DFT results

When P at the coherently matched interface of an h-BN bilayer with Cu(111) (one solute atom per 0.66 nm², with BN strained 0.7% and 0.7% to fit a 1:1 surface-cell match at 0° rotation) is calculated with rev-vdW-DF2 (remark: the same calculation in r2SCAN missed its lab check; an idealized interface, with no sites tried inside the BN), the free-surface minus interface segregation energy per solute atom (Rice-Wang, negative = embrittling), with the solute on the Cu fracture surface is 0.03 eV. When substitutional Co_Si at the coincidence-site interface of C54-structure TiSi2(001) with 3C-SiC(111) terminated by Si (a single solute atom per 0.59 nm², 3:7 in-plane cell ratio, misoriented by 10.7°, SiC strained 1.6%/1%, shortest axis taken as a and longest as c) is calculated with r²SCAN (remark: this method missed its lab check; an idealized interface, with no sites tried inside the SiC; includes a transfer of charge that parted faces wouldn't have), the solute-induced change in the work of separation per solute atom in the Rice-Wang model, solute on the SiC side after fracture (negative = embrittling) is 2.13 eV and the solute-induced change in the work of separation per unit area, with the solute left on the SiC fracture surface is 0.58 J/m2. When interstitial F at the metastable form of the coincidence interface of Si-terminated NiSi2(111) with N-terminated TiN(111) (one solute atom per 0.88 nm², matched at 7:12 surface cells, rotated by 10.9°, TiN strained by -2.8% and -2.8%) is calculated with RPBE (remark: the same calculation in r2SCAN missed its lab check; an idealized interface, with no sites tried inside the TiN; the clean interface may be only metastable; the fracture surfaces are metastable; the conductor would break within itself first), the solute-induced change in the work of separation per solute atom in the Rice-Wang model, solute on the TiN side after fracture (negative = embrittling) is -1.78 eV. We ran GGA-PBEsol on Mg substituted for W at the (211) twin boundary of C11b-type WSi2 (solute coverage of one atom per 0.85 nm²) (remark: not checked against measurements) and found that its Rice-Wang change in work of separation per solute atom, solute at its most stable site on either fracture surface (negative if embrittling) is -2.12 eV. We ran r²SCAN on Mn substituting for Si at the Σ11 (113)[1-10] symmetric tilt grain boundary in fluorite NiSi2 (one solute atom per 0.72 nm²) (remark: not checked against measurements; the cut leaves faces that lie above the crystal's plain ones) and found that its Rice-Wang change in work of separation per solute atom, solute at its most stable site on either fracture surface (negative if embrittling) is 1.11 eV, its solute-induced change in work of separation, with the solute at its most stable site on either fracture surface is 0.25 J/m2 and its surface segregation energy from a substitutional site in bulk NiSi2, solute at its most stable site on either fracture surface (negative if bound) is 0.69 eV. We ran RPBE on Cr at the coincidence interface of Mo(110) with Ti-terminated TiN(111) (one solute atom per 0.98 nm², matched at 14:13 surface cells, rotated by 0.8°, TiN strained by 0.2% and -2.7%) (remark: the same calculation in r2SCAN missed its lab check; an idealized interface, with no sites tried inside the TiN) and found that its free-surface minus interface segregation energy per solute atom (Rice-Wang, negative = embrittling), with the solute on the Mo fracture surface is -0.05 eV. We ran RPBE+D4 on interstitial F at the coincidence interface of tetragonal MoSi2(110) with two sheets of graphene (one solute atom per 0.71 nm², matched at 4:13 surface cells, rotated by 13.9°, graphene strained by 2.1% and 1.8%) (remark: the same calculation in r2SCAN missed its lab check; an idealized interface, with no sites tried inside the graphene) and found that its solute-induced change in the work of separation per solute atom in the Rice-Wang model, solute on the MoSi2 side after fracture (negative = embrittling) is -1.05 eV. We ran RPBE on an F interstitial located at the Sigma 11 (113)[1-10] symmetric tilt boundary in fluorite CoSi2 (solute coverage of one atom per 0.94 nm²) (remark: not checked against measurements; it's nearly two separate defects in one place; on the faces it's nearly two separate defects; the fracture surfaces are metastable) and found that its Δ(2γ_int) per solute atom in the Rice-Wang model, solute in the as-cleaved position (negative = embrittling) is -1.49 eV. When Mn at the hcp Ru Σ13 (31-40)[0001] symmetric tilt boundary (solute coverage of one atom per 0.83 nm²) is calculated with RPBE (remark: only its sign in r2SCAN was checked against measurements; the host has moments that may be an artifact), the Δ(2γ_int) per solute atom in the Rice-Wang model, solute in the as-cleaved position (negative = embrittling) is -0.34 eV. When Ag solute at the Σ9(221)[1-10] STGB in fcc Rh (solute coverage of one atom per 0.87 nm²) is calculated with r²SCAN (remark: only its sign was checked against measurements; the host has moments that may be an artifact), the Δ(2γ_int) per solute atom in the Rice-Wang model, solute in the as-cleaved position (negative = embrittling) is -0.69 eV and the areal change in separation energy caused by the solute, with no solute rearrangement to other sites on the fracture surface is -0.13 J/m2. When S on the Mo site at the tetragonal MoSi2(110)/TiN(001) coincidence interface (one solute atom per 1.06 nm², with TiN strained 2.7% and -3.8% to fit a 6:12 surface-cell match at 1.7° rotation) is calculated with r²SCAN (remark: this method missed its lab check; an idealized interface, with no sites tried inside the TiN), the solute-induced change in the work of separation per solute atom in the Rice-Wang model, solute on the MoSi2 side after fracture (negative = embrittling) is -1.83 eV and the solute-induced change in the work of separation per unit area, with the solute left on the MoSi2 fracture surface is -0.28 J/m2. When W substituting for Co at the coincidence interface of Si-terminated CoSi2(111) with Ru(0001) (one solute atom per 0.86 nm², matched at 7:13 surface cells, rotated by 5.2°, Ru strained by 2% and 2%) is calculated with RPBE (remark: the same calculation in r2SCAN missed its lab check; an idealized interface, with no sites tried inside the Ru; the conductor would break within itself first), the free-surface minus interface segregation energy per solute atom (Rice-Wang, negative = embrittling), with the solute on the Ru fracture surface is 2.16 eV. We ran RPBE on Nb solute at the CSL-matched Mo(110)‖Ti(0001) interface (1.05 nm² of interface per solute atom, supercell with 15:14 surface cells, rotation angle 0.4°, in-plane strains in Ti of 1.4% and -0.6%) (remark: the same calculation in r2SCAN missed its lab check; an idealized interface, with no sites tried inside the Ti; the partner has distorted; may depend strongly on the coverage; the host has moments that may be an artifact) and found that its free-surface minus interface segregation energy per solute atom (Rice-Wang, negative = embrittling), with the solute on the Ti fracture surface is 1.60 eV. We ran GGA-PBEsol on the P_Ir substitutional defect at the coincidence interface between IrAl(110) and O-terminated SiO2(0001) (α-quartz) (one solute atom per 1.27 nm², with SiO2 strained 1.4% and -0.6% to fit a 10:6 surface-cell match at 0° rotation) (remark: the same calculation in r2SCAN missed its lab check; an idealized interface, with no sites tried inside the SiO2; the partner has distorted; the fracture surfaces are metastable; a lower, rearranged form isn't counted; the conductor would break within itself first; the bare oxygen-rich face may have a lower form) and found that its solute-induced change in the work of separation per solute atom in the Rice-Wang model, solute on the IrAl side after fracture (negative = embrittling) is -0.04 eV. When H at the coincidence interface of Cu(111) with two sheets of 2H-MoS2 (one solute atom per 1.04 nm², matched at 19:12 surface cells, rotated by 6.6°, MoS2 strained by -0.2% and -0.2%) is calculated with RPBE+D4 (remark: the same calculation in r2SCAN missed its lab check; an idealized interface, with no sites tried inside the MoS2), the free-surface minus interface segregation energy per solute atom (Rice-Wang, negative = embrittling), with the solute on the Cu fracture surface is -0.73 eV. We ran r²SCAN on the Ti_Rh substitutional defect at the coincidence interface between RhAl(110) and O-terminated SiO2(0001) (α-quartz) (one solute atom per 1.25 nm², with SiO2 strained 0.9% and -1.1% to fit a 10:6 surface-cell match at 0° rotation) (remark: this method missed its lab check; an idealized interface, with no sites tried inside the SiO2; the partner has distorted; the conductor would break within itself first; the fracture surfaces are metastable; the bare oxygen-rich face may have a lower form) and found that its solute-induced change in the work of separation per solute atom in the Rice-Wang model, solute on the RhAl side after fracture (negative = embrittling) is 1.02 eV and its solute-induced change in the work of separation per unit area, with the solute left on the RhAl fracture surface is 0.13 J/m2. We ran r²SCAN on interstitial N at the coincidence interface of B20 CoSi(001) with bcc Ta(110) (1.15 nm² of interface per solute atom, supercell with 6:15 surface cells, rotation angle 1°, in-plane strains in Ta of 2.7% and -3.2%) (remark: this method missed its lab check; an idealized interface, with no sites tried inside the Ta; r2SCAN probably overstates its magnetism; the host has moments that may be an artifact; the interface was relaxed in a higher electronic state; the conductor would break within itself first) and found that its free-surface minus interface segregation energy per solute atom (Rice-Wang, negative = embrittling), with the solute on the Ta fracture surface is -0.97 eV and its change in work of separation per area for cleavage that leaves the solute on tantalum is -0.13 J/m2. When Ge at a Σ = 11 (332)[1-10] symmetric tilt GB in body-centred cubic Mo (solute coverage of one atom per 0.93 nm²) is calculated with GGA-PBEsol (remark: only its sign in r2SCAN was checked against measurements), the Rice-Wang change in work of separation per solute atom, solute at its most stable site on either fracture surface (negative if embrittling) is -1.35 eV. When Ni segregated at the Σ5 (210)[001] symmetric tilt grain boundary in fcc Al (solute coverage of one atom per 0.89 nm²) is calculated with r²SCAN (remark: only its sign was checked against measurements; may depend on the cell's size), the Rice-Wang change in work of separation per solute atom, solute at its most stable site on either fracture surface (negative if embrittling) is 0.91 eV and the solute-induced change in work of separation, with the solute at its most stable site on either fracture surface is 0.16 J/m2. We ran r²SCAN on Ir solute at the CSL-matched Cu(111)‖Ru(0001) interface (0.72 nm² of interface per solute atom, supercell with 13:12 surface cells, rotation angle 16.1°, in-plane strains in Ru of -2.7% and -2.7%) (remark: this method missed its lab check; an idealized interface, with no sites tried inside the Ru; the conductor would break within itself first) and found that its free-surface minus interface segregation energy per solute atom (Rice-Wang, negative = embrittling), with the solute on the Cu fracture surface is 0.32 eV and its change in work of separation per area for cleavage that leaves the solute on copper is 0.07 J/m2. When Al at the Ru(0001)/Si-terminated 3C-SiC(111) coincidence interface (one solute atom per 0.76 nm², with SiC strained 1.4% and 1.4% to fit a 4:3 surface-cell match at 30° rotation) is calculated with r²SCAN (remark: this method missed its lab check; an idealized interface, with no sites tried inside the SiC; a lower, rearranged form on a fracture surface isn't counted; includes a transfer of charge that parted faces wouldn't have), the solute-induced change in the work of separation per solute atom in the Rice-Wang model, solute on the SiC side after fracture (negative = embrittling) is 0.03 eV and the solute-induced change in the work of separation per unit area, with the solute left on the SiC fracture surface is 0.01 J/m2. We ran r²SCAN on interstitial B at the coincidence interface of Si-terminated NiSi2(111) with Ta-terminated WC-type TaN(0001) (one solute atom per 0.88 nm², matched at 7:12 surface cells, rotated by 10.9°, TaN strained by -1% and -1%) (remark: this method missed its lab check; an idealized interface, with no sites tried inside the TaN; the fracture surfaces are metastable; the host has moments that may be an artifact; the conductor would break within itself first; a host atom has crossed to the other face) and found that its solute-induced change in the work of separation per solute atom in the Rice-Wang model, solute on the NiSi2 side after fracture (negative = embrittling) is 0.18 eV and its solute-induced change in the work of separation per unit area, with the solute left on the NiSi2 fracture surface is 0.03 J/m2. We ran r2SCAN+rVV10 on Ti at the coincidence interface of Ru(0001) with two sheets of graphene (one solute atom per 0.82 nm², matched at 13:16 surface cells, rotated by 13.9°, graphene strained by -1% and -1%) (remark: the same calculation in r2SCAN missed its lab check; an idealized interface, with no sites tried inside the graphene) and found that its Rice-Wang strengthening energy per solute atom (negative if embrittling) with the solute on the graphene fracture surface is 5.45 eV and its work-of-separation change per unit area (solute on the graphene free surface after fracture) is 1.07 J/m2. We ran r²SCAN on interstitial carbon at the Σ = 9 (221)[1-10] symmetrical tilt grain boundary in RuAl with the CsCl structure (solute coverage of one atom per 0.80 nm²) (remark: not checked against measurements; the fracture surfaces are metastable; the host has moments that may be an artifact) and found that its Rice-Wang change in work of separation per solute atom, solute at its most stable site on either fracture surface (negative if embrittling) is -0.57 eV, its solute-induced change in work of separation, with the solute at its most stable site on either fracture surface is -0.11 J/m2 and its energy to transfer the solute from an interstitial site in bulk RuAl to its most stable site on either fracture surface is -1.54 eV. We ran r²SCAN on In at the Mo/SiO2 coincidence phase boundary, (110) plane of Mo against the O-terminated (0001) plane of α-quartz SiO2 (one solute atom per 1.19 nm², with SiO2 strained -0.9% and -4.3% to fit a 17:6 surface-cell match at 4.7° rotation) (remark: this method missed its lab check; an idealized interface, with no sites tried inside the SiO2; the partner has distorted; the conductor would break within itself first; the fracture surfaces are metastable; the bare oxygen-rich face may have a lower form) and found that its free-surface minus interface segregation energy per solute atom (Rice-Wang, negative = embrittling), with the solute on the Mo fracture surface is -2.90 eV and its change in work of separation per area for cleavage that leaves the solute on molybdenum is -0.39 J/m2. When Cu occupying Sc sites at the coincidence-lattice interface of Al3Sc(111) against Ta-terminated TaN(0001) (WC structure) (one solute atom per 0.87 nm², with TaN strained -1.6% and -1.6% to fit a 1:4 surface-cell match at 0° rotation) is calculated with r²SCAN (remark: this method missed its lab check; an idealized interface, with no sites tried inside the TaN; the host has moments that may be an artifact; the conductor would break within itself first), the solute-induced change in the work of separation per solute atom in the Rice-Wang model, solute on the TaN side after fracture (negative = embrittling) is 0.55 eV and the solute-induced change in the work of separation per unit area, with the solute left on the TaN fracture surface is 0.10 J/m2. We ran r²SCAN on Ag solute at the CSL-matched Cu(111)‖Mo(110) interface (1.11 nm² of interface per solute atom, supercell with 10:8 surface cells, rotation angle 5.3°, in-plane strains in Mo of 0.3% and -1.7%) (remark: this method missed its lab check; an idealized interface, with no sites tried inside the Mo; the conductor would break within itself first) and found that its free-surface minus interface segregation energy per solute atom (Rice-Wang, negative = embrittling), with the solute on the Mo fracture surface is -0.43 eV and its change in work of separation per area for cleavage that leaves the solute on molybdenum is -0.06 J/m2. When F solute atom in the Σ7 (321)/[-111] symmetric tilt GB in face-centred cubic Cu (solute coverage of one atom per 0.96 nm²) is calculated with RPBE (remark: only its sign in r2SCAN was checked against measurements), the Rice-Wang change in work of separation per solute atom, solute at its most stable site on either fracture surface (negative if embrittling) is -1.70 eV. When interstitial O at the Σ3 (112)[1-10] symmetric tilt grain boundary in L12 Al3Sc (solute coverage of one atom per 1.64 nm²) is calculated with RPBE (remark: not checked against measurements; the cut leaves faces that lie above the crystal's plain ones), the Rice-Wang change in work of separation per solute atom, solute at its most stable site on either fracture surface (negative if embrittling) is -1.35 eV. We ran RPBE on Cu at the Σ3 (112)[1-10] symmetric tilt grain boundary in bcc W (one solute atom per 0.74 nm²) (remark: only its sign in r2SCAN was checked against measurements) and found that its Δ(2γ_int) per solute atom in the Rice-Wang model, solute in the as-cleaved position (negative = embrittling) is -1.01 eV. We ran r²SCAN on the Ti_Al substitutional defect at the coincidence interface between RuAl(110) and O-terminated SiO2(0001) (α-quartz) (one solute atom per 1.26 nm², with SiO2 strained 1.1% and -1% to fit a 10:6 surface-cell match at 0° rotation) (remark: this method missed its lab check; an idealized interface, with no sites tried inside the SiO2; the partner has distorted; may not be fully relaxed; the host has moments that may be an artifact; the interface was relaxed in a higher electronic state; the conductor would break within itself first; the fracture surfaces are metastable; the bare oxygen-rich face may have a lower form) and found that its solute-induced change in the work of separation per solute atom in the Rice-Wang model, solute on the RuAl side after fracture (negative = embrittling) is 0.57 eV and its solute-induced change in the work of separation per unit area, with the solute left on the RuAl fracture surface is 0.07 J/m2. When Ag at the Mo(110)/β-Si3N4(0001) coincidence interface (one solute atom per 1.05 nm², with Si3N4 strained 3.6% and 1.5% to fit a 15:2 surface-cell match at 19.5° rotation) is calculated with GGA-PBEsol (remark: the same calculation in r2SCAN missed its lab check; an idealized interface, with no sites tried inside the Si3N4; the fracture surfaces are metastable; the parted face has a broken bond, near which the guest sits; includes a transfer of charge that parted faces wouldn't have), the solute-induced change in the work of separation per solute atom in the Rice-Wang model, solute on the Si3N4 side after fracture (negative = embrittling) is -0.71 eV.